{"compound": "N_i in the amorphous HfO₂ plus amorphous SiO₂ stack between TiN(001) electrodes, with an excess O areal density of 1.7 nm⁻²", "system": "in the electrode's outer plane at interface 2 (with the amorphous SiO2), 8.6×10¹³ per cm²", "method": "HSE06", "remark": "one site in one model; not checked against measurements", "E^f at E_F of the metal electrode, vs. N₂ molecules [eV]": 1.44}
{"compound": "F_i in a supercell of m-HfO₂(010) between TiN(001) electrode slabs with an added 7.5 O per nm²", "system": "2.4 Å inside the electrode from interface 1, 9.4×10¹³ per cm²", "method": "GGA-PBEsol", "remark": "one site in one model; the defect moves or rebonds away from this site; includes a wider rearrangement of the stack; not checked against measurements", "E^f at E_F of the metal electrode, vs. F₂ molecules [eV]": -1.25}
{"compound": "La on Hf's site in a stack of monoclinic HfO2(010) between Mo(110) electrodes", "system": "8.0 Å from the electrode's outer plane at interface 1, in the monoclinic HfO2, at a site bonded to 7 O, 9.4×10¹³ per cm²", "method": "LAK", "remark": "one site in one model; not checked against measurements", "E^f(E_F = E_F,electrode) with μ_La from dhcp La and μ_Hf from hcp Hf [eV]": 1.32}
{"compound": "interstitial fluorine in an amorphous SiO₂ stack between TaN(001) electrodes, enriched by 4.0 O per nm²", "system": "1.7 Å from the electrode's outer plane at interface 1, 8.0×10¹³ per cm²", "method": "GGA-PBEsol", "remark": "one site in one model; not checked against measurements", "E^f at E_F of the metal electrode, vs. F₂ molecules [eV]": -3.94}